InAg2Sr2 (C2/c) was studied in DFT (r2SCAN), where its (ρλ)_max (worst transport axis) equals 28.9 ×10⁻¹⁶ Ω m².